Computed values

MnFe6Co (P4/mmm), P4/mmm order with 100% unlike pairs by r²SCAN+rVV10 (remark: doubtful: it includes the strain energy of another functional's geometry) -> total energy minus that of the P4/mmm configuration in which 0% of pairs are unlike 1.103 meV/atom